{"compound": "hexagonal MgPtSn", "space_group": "P-62m", "method": "PET-OMat-S (machine-learned potential)", "formation energy [eV/atom]": -0.62}
{"compound": "tetragonal Pb4STe2Se", "space_group": "I4/mmm", "method": "MACE-MPA-0 (machine-learned potential)", "formation energy [eV/atom]": -0.46}
{"compound": "monoclinic Co6Al5Ga3", "space_group": "Pm", "method": "GGA-PBEsol", "formation energy [eV/atom]": -0.44}
{"compound": "ZnCdSn2S2Cl4", "space_group": "C2/m", "method": "DFT-LDA", "remark": "doubtful: it includes the strain energy of another functional's geometry", "formation energy [eV/atom]": -0.99}
{"compound": "monoclinic In4Al4Se7S", "space_group": "Pm", "method": "rev-vdW-DF2", "formation energy [eV/atom]": -0.67}
{"compound": "monoclinic Bi2S3O12", "space_group": "C2/c", "experiment": "Bi2S3O12 (phase not stated): formation enthalpy = -2544.3 kJ/mol (298 K)", "method": "r2SCAN+D3(BJ)-ATM", "formation energy [eV/atom]": -1.51}
{"compound": "ZrTi4Ir", "space_group": "C2/m", "method": "BEEF-vdW", "remark": "doubtful: it includes the strain energy of another functional's geometry", "formation energy [eV/atom]": -0.35}
{"compound": "rhombohedral CoPtCu12", "space_group": "R-3", "method": "HSE", "remark": "not the ground state", "formation energy [eV/atom]": -0.05}
{"compound": "Mg2Ag3In", "space_group": "Cmmm", "method": "r²SCAN", "formation energy [eV/atom]": -0.17}
{"compound": "Ga6As3P2Sb", "space_group": "Cm", "method": "MACE-MPA-0 (machine-learned potential)", "formation energy [eV/atom]": -0.18}
{"compound": "monoclinic CsLiCdO2", "space_group": "C2/m", "method": "GGA-PBEsol", "formation energy [eV/atom]": -1.36}
{"compound": "InGa2NAs2", "space_group": "Imm2", "method": "r²SCAN", "formation energy [eV/atom]": -0.20}